Computed values

| Compound | Symmetry | Method | Smallest vertical gap relative to the band gap Eg, both from DD-r2SCANH [eV] |
|---|---|---|---|
| BaCl4Ge | P2_1 | DD-r²SCANH with spin-orbit coupling | 0.11 |
| Be4Se3Te | R3m | DD-r²SCANH with spin-orbit coupling | 0.96 |
| Al2Li2O5Zn | C2/m | DD-r²SCANH with spin-orbit coupling | 0.08 |
| CdCs2O2 | I4/mmm | DD-r²SCANH with spin-orbit coupling | 0.04 |
| scheelite-type barium molybdate | I4_1/a | DD-r²SCANH with spin-orbit coupling | 0.00 |
| Y2Te3 (yttrium(III) telluride) | C2/m | DD-r²SCANH with spin-orbit coupling | 0.89 |
| GeSiO4 | I41md | DD-r²SCANH with spin-orbit coupling | 0.00 |
| CsCuO4Y2 | P-6m2 | DD-r²SCANH with spin-orbit coupling | 0.19 |